{"compound": "trigonal MoTiN2", "space_group": "P3m1", "system": "(0001) plane strained biaxially by -3%, remaining dimensions unchanged", "method": "GGA-PBE", "average nearest-neighbour interatomic distance [Å]": 2.109, "minimum distance from Ti to its nearest neighbors [Å]": 2.088, "largest Ti–ligand distance in the first coordination shell [Å]": 2.138}
{"compound": "ScInO3", "space_group": "R3c", "method": "RPBE", "me* [mₑ]": 0.40}
{"compound": "rammelsbergite (NiAs2)", "space_group": "Pnnm", "system": "+2.4% uniaxial strain along [010]", "method": "DFT-LDA", "mean density of states in a window of roughly ±0.2 eV centred on EF [states/eV per atom]": 0.417}
{"compound": "cubic FeCo3", "space_group": "Pm-3m", "method": "GGA-PBEsol", "mean density of states in a window of roughly ±0.2 eV centred on EF [states/eV per atom]": 1.053, "avg. Fermi velocity vF [10⁵ m/s]": 3.090, "spin polarization P close to the Fermi level [%]": -66.13, "highest spin magnetic moment among all atomic sites [μ_B]": 2.627}
{"compound": "Zn5S3Se2", "space_group": "Cm", "method": "GGA-PBEsol", "formation enthalpy [eV atom⁻¹]": -0.76}
{"compound": "cubic Ni3Si", "space_group": "Pm-3m", "method": "WC", "avg. Fermi velocity vF [10⁵ m/s]": 1.648}
{"compound": "ZrMoN2", "space_group": "P-3m1", "system": "+0.5% biaxial strain in the (0001) plane", "method": "GGA-PBEsol", "strain energy Es [meV atom⁻¹]": 0.804, "mean in-plane normal stress in the tension-positive convention [GPa]": 2.715}
{"compound": "tetragonal Al2CoRu", "space_group": "P4/mmm", "method": "MACE-MPA-0 (machine-learned potential)", "average volume per atom [Å3/atom]": 12.7}
{"compound": "hexagonal CoSc6Te2", "space_group": "P-62m", "system": "-1% strain applied along the [0001] axis", "method": "PET-MAD-S 1.6 (machine-learned potential)", "average volume per atom [Å3/atom]": 21.5}
{"compound": "trigonal ordered Cs0.5K0.5Br", "space_group": "P-3m1", "method": "PET-OMat-S (machine-learned potential)", "average volume per atom [Å3/atom]": 43.8}
{"compound": "LaTaP2Cl2", "space_group": "R-3m", "method": "GGA-PBE", "formation enthalpy [eV atom⁻¹]": -0.69}
{"compound": "Sn2CGe", "space_group": "P3m1", "method": "GGA-PBE", "average volume per atom [Å3/atom]": 22.7}
{"compound": "WTaCuAl5", "space_group": "P4/mmm", "method": "GGA-PBE", "formation enthalpy [eV atom⁻¹]": -0.15}
{"compound": "Ru2RhCo", "space_group": "P2/m", "method": "MACE-MPA-0 (machine-learned potential)", "average volume per atom [Å3/atom]": 13.4}
{"compound": "orthorhombic TiSi2O6", "space_group": "C222", "method": "PBE0", "calculated energy band gap [eV]": 6.57}
{"compound": "monoclinic AlGaInN3", "space_group": "Cm", "method": "PET-OMAD-S (machine-learned potential)", "remark": "without LO-TO splitting", "highest phonon wavenumber at q = 0 (without LO–TO splitting) [cm-1]": 730}